DFT results

Zn8Y3Ca (space group No. 160), on the lattice of CaY3Al8 by r2SCAN meta-GGA (remark: doubtful: the average over energy may be far from the value at the Fermi level itself, and can even change the other way) → DOS within ~0.4 eV of E_F 0.544 states/eV per atom
Ir2BC3 (space group No. 42) by r2SCAN meta-GGA (remark: doubtful: the cell isn't fully relaxed) → DOS within ~0.4 eV of E_F 0.186 states/eV per atom
Bi2GaSbTe6 (space group Pm), Pm order with 30% unlike pairs by DFT-LDA → DOS within ~0.4 eV of E_F 0.244 states/eV per atom
VMo3S8 (space group No. 63) by rVV10 → DOS within ~0.4 eV of E_F 0.376 states/eV per atom, Hill-averaged shear modulus G_H 32.74 GPa, E_Hill 82.44 GPa, max. Γ phonon freq. (computed cell) 421.7 cm-1, energy relative to the Pmm2 ordering 1.570 meV per atom, Voigt-Reuss-Hill Poisson ratio ν_VRH 0.259
ReTa3S6Se2 (space group No. 44) by optB88-vdW → DOS within ~0.4 eV of E_F 0.368 states/eV per atom
HfZrSe2Te2 (space group P-3m1), -1% biaxial strain in the (0001) plane by r²SCAN+D3(BJ) → DOS within ~0.4 eV of E_F 0.188 states/eV per atom, strain energy 1.983 meV per atom, ⟨σ_∥⟩ (tension positive) -1.047 GPa
SnCd5S2Se4 (space group C2/m) by DFT (PBEsol) → DOS within ~0.4 eV of E_F 0.100 states/eV per atom
Pt2Mn (space group No. 62) by r2SCAN meta-GGA → DOS within ~0.4 eV of E_F 0.528 states/eV per atom, highest spin moment of any atom 3.959 μB